DFT results

Within r²SCAN+rVV10, the reaction O-Al(acac)2* + H2O + H2O → O-Al(OH)(acac)* + Hacac + H2O (co-reactant's ligand exchange; following O-H* + Al(acac)3 → O-Al(acac)2* + Hacac; the grafted Al is bonded to one O of the surface) on α-cristobalite SiO$_2$(101) slab with 4.9 single Si–OH groups per square nanometer of surface (computational cell spanning 1.63 nm^2) is found to have a pre-reaction HOMO level of the slab relative to E$_{vac}$ of -5.92 eV, a pre-reaction slab LUMO (vs. vacuum) of -2.49 eV, an E$_{HOMO}$ (slab, vs. vacuum, after reaction, any gas product removed) of -6.54 eV and an E$_{LUMO}$ − E$_{vac}$ of the slab after reaction, with any gaseous byproduct removed of -2.67 eV.
The etch step (*Si)(*SiH)2SiF + HF(g) + NH3(g) → (*SiH)2SiF2 + *SiH + NH3(g) (HF breaking the Si-Si back bond, with NH3 as the proton's relay) on Si(110) with a single hydrogen atom chemisorbed on each first-layer silicon atom (lateral cell size: 1.25 nm²) was studied in r²SCAN+rVV10 (remark: its k-points omit Γ, so the gap may be too wide), where its E$_{HOMO}$ (slab, before reaction, vs. vacuum) equals -5.45 eV, its E$_{LUMO}$ (slab, before reaction, vs. vacuum) equals -3.37 eV, its vacuum-aligned highest occupied level of the product slab, free of gaseous products equals -5.69 eV and its vacuum-referenced energy of the slab's lowest unoccupied state after reaction and desorption of any volatile product equals -3.58 eV.
The etch step COF2(g) → COF (near the surface, with no covalent bond to it) + F (on 3 Mo) (COF2 breaking its C-F bond) on monolayer MoS2, with one top S in 16 missing (1.40 nm² cell) was studied in r²SCAN+rVV10 (remark: its k-points omit Γ, so the gap may be too wide), where its E$_{HOMO}$ (slab, before reaction, vs. vacuum) equals -6.07 eV and its E$_{LUMO}$ (slab, before reaction, vs. vacuum) equals -4.85 eV.